Computed values

carbon disulphide (Cmce), at 2 GPa / rVV10 / calculated minimum direct energy gap 2.290 eV
Ba2Zn2Sn (C2/c) / HSE06 / density of states within about 0.2 eV of the Fermi energy 0.506 states/eV per atom